Simulation summary

Mg14SiBi in Amm2 (+1.5% biaxial strain in (001), no Poisson relaxation) was studied in DFT-PBE, where its ⟨dNN⟩ equals 3.125 angstrom, its min. Mg–1NN distance equals 3.051 angstrom and its largest Mg–ligand distance in the first coordination shell equals 3.407 angstrom.